Calculated properties

PET-OMAD-S (machine-learned potential) predicts that BaPt2CuAu2 (space group Cccm) has a bulk elastic modulus of 117 GPa.

DFT-PBEsol predicts that Ca2Pd2Au3 (space group C2/m) has a bulk elastic modulus of 95 GPa.

DFT-HSE06 predicts that MgY2MnB (space group P4/mmm) has a bulk elastic modulus of 62 GPa.

EAM (force field) predicts that WPd4Au (space group Pmmm) has a bulk elastic modulus of 180 GPa.